First-principles data

Calculations on a 2D slab of ScSbTe$_{3}$ with HSE06 hybrid DFT yield a computed E$_{gap}$ of 0.8 eV.
With rSCAN, we obtain for LuYO$_{3}$ (P3m1) a computed E$_{gap}$ of 4.8 eV.
With r2SCAN meta-GGA, we obtain for AgAsO$_{2}$ (P4mm) (on the lattice of AgSbO2) a computed E$_{gap}$ of 0.0 eV.
Calculations on a 2D slab of zirconium(IV) sulfide (ZrS$_{2}$) (-0.75% biaxial strain in its plane) with DFT (PBEsol) yield a computed E$_{gap}$ of 0.9 eV.
Calculations on 1T-hafnium disulphide (P$\bar{3}$m1) with HSE06@PBE yield a computed E$_{gap}$ of 1.8 eV. Measurements on HfS2 (P-3m1) find a band gap of 1.96 eV.
Calculations on HfC (P63/mmc) (started as NiAs type) with DFT (PBE) yield a computed E$_{gap}$ of 0.0 eV.
Calculations on ordered InP$_{0.5}$As$_{0.5}$ (P$\bar{4}$m2) (+1% biaxial strain in the (001) plane) with SCAN yield a computed E$_{gap}$ of 0.4 eV.
Calculations on a 2D slab of ordered Ge$_{0.25}$Sn$_{0.75}$O with HSE06@PBE yield a computed E$_{gap}$ of 3.4 eV.
With HSE06@PBE, we obtain for cyclododecasulfur (sulphur) a computed E$_{gap}$ of 3.1 eV. When S (Fddd) is measured, the band gap is 2.65 eV (298 K).
Calculations on In2PN (P4/mmm) with DFT (PBE) yield a computed E$_{gap}$ of 0.0 eV.
With r2SCAN meta-GGA, we obtain for Cu$_{5}$Ni$_{4}$Co (P$\bar{6}$m2) (-1.5% biaxial strain in the (0001) plane) (remark: doubtful) a computed E$_{gap}$ of 0.0 eV.
Calculations on SnNCl (P3m1) (-3% uniaxial strain along [1-100]) with GW (G₀W₀@PBE) yield a computed E$_{gap}$ of 1.8 eV.
With HSE06@PBE, we obtain for Ge$_{2}$CO$_{2}$ (I$\bar{4}$m2) (-1% biaxial strain in the (001) plane) a computed E$_{gap}$ of 2.8 eV.
Calculations on WMo3Se3S3Te2 (Pm) with GW (G₀W₀@PBE) yield a computed E$_{gap}$ of 0.9 eV.
With HSE06@PBE, we obtain for InGaO3 (R-3) (+3.6% biaxial strain in the (0001) plane, other dimensions held) a computed E$_{gap}$ of 2.3 eV. In the lab, unstrained InGaO3 (β-Ga2O3 type, C2/m) shows a band gap of 3.3 eV (approximate).
Calculations on CuLaSrO$_{4}$ (I4mm) (+1.5% biaxial strain in the (001) plane) with DFT (PBEsol) yield a computed E$_{gap}$ of 0.0 eV.